First-principles data

GaSF (space group P3m1), sheet, 1 layer / rVV10 / m_h* (harmonic average over directions): 0.380 m0
LuBiO3 (space group Pnma, #62) / r2SCAN meta-GGA / m_h* (harmonic average over directions): 1.582 m0
RbK3Na2Li2Te4 (space group Fmm2, #42) / DFT (PBEsol) (remark: doubtful) / m_h* (harmonic average over directions): 0.663 m0
CsKLaBiSe4 (space group P2/m) / DFT (PBEsol) (remark: doubtful) / m_h* (harmonic average over directions): 0.737 m0
CaMnF6 (space group C2/m) / vdW-DF-cx (remark: doubtful) / m_h* (harmonic average over directions): 6.475 m0
SnGeO3 (space group P2_1/c, #14), ultrathin sheet, 1-layer slab / r2SCAN meta-GGA / m_h* (harmonic average over directions): 0.989 m0
SrCaSeS3 (space group Aem2, #39) / DFT (PBEsol) / m_h* (harmonic average over directions): 0.451 m0 / Voigt–Reuss–Hill shear modulus: 32.23 GPa / VRH-averaged elastic modulus E: 80.93 GPa / max. Γ phonon freq. (computed cell): 453.6 cm⁻¹ / formation energy referenced to the P4/nbm phases of SrCaSe4 and SrCaS4: 13.77 meV atom⁻¹ / Hill-averaged Poisson ratio: 0.256
Sn2PtS5Se (space group Cm, #8) / rVV10 / m_h* (harmonic average over directions): 0.405 m0 / Voigt–Reuss–Hill shear modulus: 23.07 GPa / VRH-averaged elastic modulus E: 57.98 GPa / Hill-averaged Poisson ratio: 0.257
AlBSb2 (space group I-42d, #122) / DFT-LDA (remark: doubtful: the gap is so narrow that the bands may be inverted) / m_h* (harmonic average over directions): 0.265 m0
CuAg3Zn2Si2S8 (space group C2, #5) / AM05 (remark: doubtful) / m_h* (harmonic average over directions): 1.151 m0
TiNiGe half-Heusler / rVV10 / m_h* (harmonic average over directions): 0.892 m0
CsKNa2TeSe (space group Pm) / r2SCAN meta-GGA / m_h* (harmonic average over directions): 1.185 m0 / formation energy referenced to the P21/m phases of CsKNa2Te2 and CsKNa2Se2: 10.23 meV atom⁻¹
InGa3Al2As2Sb4 (space group P1, #1) / DFT (PBEsol) (remark: doubtful: the gap is so narrow that the bands may be inverted) / m_h* (harmonic average over directions): 0.061 m0
tungsten ditelluride (space group P-6m2, #187), ultrathin sheet, 1-layer slab / rVV10 / m_h* (harmonic average over directions): 0.422 m0
Sr3CoC3P3 (space group P63/m) / r2SCAN+rVV10 (remark: doubtful) / m_h* (harmonic average over directions): 2.471 m0
Mg2CdZn2Se5 (space group I-4m2) / r2SCAN meta-GGA / m_h* (harmonic average over directions): 0.449 m0
RbLiZnTeS (space group C222_1, #20) / HSE06 hybrid DFT / m_h* (harmonic average over directions): 0.782 m0 / formation energy referenced to the I-4m2 phases of RbLiZnTe2 and RbLiZnS2: 22.14 meV atom⁻¹
InSiTe3 (space group P-31m), sheet, 3 layers / r2SCAN+D4 / m_h* (harmonic average over directions): 0.315 m0
CaCdI4 (space group C2/m, #12) / TASK (remark: doubtful) / m_h* (harmonic average over directions): 1.088 m0
Ga8S8Te3Se (space group Pmm2) / DFT (PBEsol) (remark: doubtful) / m_h* (harmonic average over directions): 1.778 m0
La3ScO6 (space group R3, #146) / r2SCAN meta-GGA / m_h* (harmonic average over directions): 1.839 m0 / Voigt–Reuss–Hill shear modulus: 47.31 GPa / VRH-averaged elastic modulus E: 125.3 GPa / formation energy referenced to the R-3c phases of La2O3 and Sc2O3: 21.99 meV atom⁻¹ / Hill-averaged Poisson ratio: 0.325 / polycrystalline longitudinal sound velocity: 5.559 km s⁻¹
CsRbBr2F12 (space group R-3m) / TM (remark: doubtful) / m_h* (harmonic average over directions): 6.903 m0
Al3B5N5P3 (space group Cm, #8) / mTASK / m_h* (harmonic average over directions): 0.427 m0
Sn4Ge4SeSTe6 (space group Cm) / r2SCAN+rVV10 / m_h* (harmonic average over directions): 0.391 m0 / formation energy referenced to the Pm phases of Sn2Ge2STe3 and Sn2Ge2SeTe3: 0.111 meV atom⁻¹
KTl2AgH4 (space group Imm2) / HSE06 hybrid DFT / m_h* (harmonic average over directions): 0.460 m0 / median optical excitation energy: 4.434 eV
silicon carbide (space group P4_2/mnm, #136) / r2SCAN+D3(BJ) / m_h* (harmonic average over directions): 0.547 m0 [observed: SiC (phase not stated): hole mass = 1 m_e]
CsK2InBr4 (space group I4/mmm, #139) / r2SCAN-L / m_h* (harmonic average over directions): 0.535 m0
In2Al8N8SbAs (space group P-4, #81) / mBEEF (remark: doubtful) / m_h* (harmonic average over directions): 2.165 m0
Be3ZnTe2S2 (space group Cmm2) / WC / m_h* (harmonic average over directions): 0.322 m0 / formation energy referenced to the P-43m phases of Be3ZnTe4 and Be3ZnS4: 89.09 meV atom⁻¹
KHfO3 (space group C2/m, #12) / r2SCAN meta-GGA (remark: doubtful) / m_h* (harmonic average over directions): 3.485 m0
ZrSnSe4 (space group P2_1/m, #11), ultrathin sheet, 1-layer slab / r2SCAN+rVV10 / m_h* (harmonic average over directions): 0.284 m0
AuAlGeSe4 (space group C2, #5) / r2SCAN meta-GGA (remark: doubtful) / m_h* (harmonic average over directions): 1.343 m0